Calculated properties

HSE06+D3(BJ) gives V(Ga)⁰ (site 3 of 5) in Ga₅In₃Se₈ [P3m1] (vs. pure elements, 64 atoms/cell) (remark: doubtful: it includes the strain energy of another functional's geometry) a formation energy of 2.87 eV.
LDA predicts that a neutral N interstitial in H2HgNCl [Pmma] (40-atom cell) has a net spin moment of the cell of 1 μB and a largest spin moment on one atom of 0.308 μB.
r²SCAN predicts that V(Cu)⁰ in AlGaCu₂Pd₂Zr₂ [P-4m2] (vs. pure elements, 32 atoms/cell) has a formation energy of 0.39 eV.
PBEsol predicts that chalcopyrite ZnGeSb2 [I-42d] has a formation energy of 0.03 eV per atom.
HSE06 gives Li substituting for C in rhombohedral graphite (C) [R-3m] (1 in 64) (remark: doubtful: the cell's symmetry or starting geometry may have kept it from a lower structure) a net spin moment of the cell of 3 μB and a largest spin moment on one atom of 0.474 μB.
HSE06 gives MnK₂I₃Cl₃ [Fmm2] a formation energy of -1.23 eV per atom.
LDA gives W(Zn) in ilmenite-type SnZnO₃ [R-3] (1 out of 8) a net spin moment of the cell of 1.927 μB and a largest spin moment on one atom of 1.244 μB.
HSE06 gives V(H)⁰ in LiH₂SeI [Pmma] (vs. pure elements, 40 atoms/cell) a formation energy of 1.07 eV.
r²SCAN gives a cotunnite-type MnF₂(001) slab [Pnma] (10.3 Å thin film) (remark: not the ground state; doubtful: the cells may differ in a second way, such as a distortion that only some of them made, so their differences needn't come from the stated change) an ionization energy of 5.83 eV.
HSE06 gives a Zn₂CdSeTe₂(100) slab [I-4m2] (8.6 Å thin film) a calculated band gap of 2.17 eV.
BEEF-vdW gives Ru₃OsTi₄Hf₈ [I4/mmm] a density of states within about 0.4 eV of the Fermi level of 1.169 states/eV per atom.
PBEsol predicts that GaZn₂Ag [R3m] has a lattice constant a of 2.902 Å, a lattice constant c of 25.60 Å, a density of 8.229 g/cm³, a mean distance to the nearest neighbour of 2.710 Å and a shortest distance between two atoms of 2.707 Å.
HISS predicts that a neutral C vacancy (site 3 of 5) in Si8C7Ge [Pmm2] (32-atom cell) has a density of states within about 0.4 eV of the Fermi level of 0.065 states/eV per atom.
HSE06 predicts that CrKSeTe [R3m] has a calculated widest gap near the Fermi level of 1.085 eV, a calculated gap between filled and empty levels of 1.085 eV and a largest spin moment on one atom of 3.349 μB.
MACE-MPA-0 (machine-learned potential) predicts that Ca substituting for Cd in alpha-Cs2CdI4 [P21/m] (1 in 4) (remark: doubtful: it relaxed to a cell whose proportions differ from the given one's by over 8%) has a substitution energy of -2.50 eV.
r²SCAN+SOC gives a GaAgMgCa(110) slab [F-43m] (7.3 Å thin film) (remark: doubtful: it includes the strain energy of another functional's geometry) a surface energy of 0.76 J/m².